Computed values

We ran PBE+D3(BJ) on trigonal Ge₅S₈Se₂ (space group P-3m1, #164) and found that its formation energy is -0.30 eV/atom.

We ran PBEsol on orthorhombic HfZrTiN₃ (space group Imm2, #44) and found that its formation energy is -1.93 eV/atom.

When Fe6PtPd (space group P4/mmm) is calculated with PBEsol, the formation energy is 0.03 eV/atom.

When InGaSb2 (space group Cc) is calculated with PBEsol, the formation energy is -0.07 eV/atom.

When orthorhombic Hf₃W₅N₈ (space group Pmm2, #25) is calculated with PET-OMat-S (machine-learned potential), the formation energy is -0.71 eV/atom.

We ran PBE on TaAlCSi (space group R3m) and found that its formation energy is -0.20 eV/atom.

When orthorhombic Zr₃SnS₈ (space group Imm2, #44) is calculated with PBE+D3(BJ), the formation energy is -1.17 eV/atom.

When CrB-type CuZr is calculated with PBEsol, the formation energy is -0.14 eV/atom.

When orthorhombic SbNbTe₄ (space group Cmmm, #65) is calculated with MACE-MPA-0 (machine-learned potential) (remark: doubtful: it relaxed to a cell whose proportions differ from the given one's by over 8%), the formation energy is -0.04 eV/atom.

We ran MACE-MPA-0 (machine-learned potential) on orthorhombic PtPdSi₂ (space group Pmn2₁, #31) and found that its formation energy is -0.63 eV/atom.

We ran PBE on trigonal Sc₂YN₃ (space group P-3m1, #164) and found that its formation energy is -1.81 eV/atom.

When CsYTi2O6 (space group P4/mmm) is calculated with PBE, the formation energy is -2.85 eV/atom.

We ran PBE on tetragonal Ge₂ZrTiO₆ (space group P4/mmm, #123) and found that its formation energy is -1.99 eV/atom.

When tetragonal PbSi₅Ge₆ (space group P-4m2, #115) is calculated with PET-OMAD-S (machine-learned potential), the formation energy is 0.09 eV/atom.

When orthorhombic CdCuO₂ (space group Pmc2₁, #26) is calculated with PBEsol, the formation energy is -0.69 eV/atom.

When monoclinic GaInN₂ (space group Cm, #8) is calculated with MACE-MPA-0+D3(BJ) (machine-learned potential), the formation energy is -0.30 eV/atom.

When cubic In₃GaP₄ (space group P-43m, #215) is calculated with PET-OMAD-S (machine-learned potential), the formation energy is -0.24 eV/atom.

When orthorhombic NbTa₅IrPt (space group Pmm2, #25) is calculated with PBE, the formation energy is -0.45 eV/atom.

We ran LDA on Hg2SSe (space group Cm) (remark: doubtful: it includes the strain energy of another functional's geometry) and found that its formation energy is -0.23 eV/atom.

When rhombohedral MoVC₂ (space group R-3m, #166) is calculated with LDA, the formation energy is -0.24 eV/atom.

When trigonal Cd₃S₂Se (space group P3m1, #156) is calculated with LDA, the formation energy is -0.63 eV/atom.

When rhombohedral Hg₂Mg₃S₂Se₃ (space group R3m, #160) is calculated with PET-OMat-S (machine-learned potential), the formation energy is -0.83 eV/atom.

We ran r2SCAN on trigonal Li₂AuCl₃ (space group P-3m1, #164) and found that its formation energy is -1.32 eV/atom.

We ran LDA on AuGaSTe (space group R3m) and found that its formation energy is -0.20 eV/atom.